- V9Mo2 [C2/m, no. 12], (110) surface plane, 7.9 Å thick: HISS theoretical electronic band gap 0.0 eV
- Nb3WSe8 [Cm, no. 8], sheet, 2 ML: HISS theoretical electronic band gap 0.0 eV
- BiSb3O2S4 [Cm]: WC theoretical electronic band gap 0.9 eV
- ZrCoNiIn [F-43m, no. 216]: HSE12s theoretical electronic band gap 0.0 eV